When K2AgSb [Cmcm] is calculated with G0W0@r2SCAN (with r2SCAN's spin-orbit coupling added), the calculated energy of the minimum direct gap above E_g in G₀W₀ with SO coupling is 0.22 eV. We ran G0W0@r2SCAN (with r2SCAN's spin-orbit coupling added) on fergusonite NbYO4 [C2/c, #15] and found that its calculated energy of the minimum direct gap above E_g in G₀W₀ with SO coupling is 0.13 eV.